1. monoclinic HfO₂ in P2₁/c, #14, Y_Hf, 0 charge state, S = 1/2, symmetry close to C1: hybrid DFT (HSE06) (remark: a lower, rearranged state exists) net spin on all the Hf atoms -0.03 electrons, net spin on all the O atoms 1.04 electrons, net spin on all the Y atoms -0.01 electrons